Li2TlCrF6 in C2/c
functional: HSE06 hybrid DFT
max abs(m) in Cr atomic spheres: 2.42 μ_B